Calculations on a Ta–H defect pair (Ta_Hf–H_i) in ferroelectric orthorhombic hafnium dioxide (charge -1, spin 1/2, about C1 symmetry, nucleus: O with 2 Hf at 2.05 to 2.11 Å, 1 Ta at 2.06 Å and 1 H at 2.28 Å, 2.06 Å from the atom with the most spin) with r2SCAN on HSE06 geometries (remark: the electron may be partly the host's own) yield a CQ(¹⁷O) of 2.64 MHz and a net unpaired spin inside the atomic Voronoi polyhedron of 0.054 electrons.